DFT results

Compound  Space group  System  Theory  Seebeck coefficient at 300 K and a hole concentration of 10¹⁹ cm⁻³ in the constant relaxation time approximation [uV/K]  Conductivity mass of holes (p = 10¹⁹ cm⁻³, T = 300 K) [m₀]  Complexity factor at 300 K under 10¹⁹ cm⁻³ hole doping  Maximum p-type power factor at 300 K (τ = 10 fs) [μW/(cm K²)]  Maximum p-type power factor along the best axis at 300 K (τ = 10 fs) [μW/(cm K²)]  p-type power factor anisotropy at 300 K (best-axis peak over worst-axis value at the same doping)
Bi₃ScSe₆  P2₁/m, monoclinic  temperature: 300, bands: hse06, doping: 19  Boltzmann transport at a constant relaxation time (r²SCAN's bands fitted to HSE06's, with spin-orbit coupling)  287  0.90  1.0  3.8  5.7  2.4
Al₂GeMgN₄  Pmn2₁, orthorhombic  temperature: 300, bands: hse06, doping: 19  Boltzmann transport at a constant relaxation time (r²SCAN's bands fitted to HSE06's, with spin-orbit coupling)  351  1.08  1.7  6.8  13.5  4.6